{"compound": "Zr2HfGeO8", "space_group": "Cm", "system": "with the lattice vectors of Zr2TiGeO8", "method": "r2SCAN", "theoretical smallest direct gap [eV]": 4.709}